Q: What does r²SCAN give for BaNi2In2 (space group P4/nmm)?
A: The width of hyperbolic range is 0.00 eV and the mean interband ε2 from 800 to 2500 nm is 36.

Task: estimate the r²SCAN result for La2PtCu3Al4 (space group P-4m2).
Answer: width of hyperbolic range 0.00 eV and mean interband ε2 from 800 to 2500 nm 35